Computed values

| Formula | Symmetry | Functional | Rashba contribution to the spin texture at the valence band edge (HSE06) [%] |
|---|---|---|---|
| AlSiCN | #156 | HSE06 with spin-orbit coupling | 0.00 |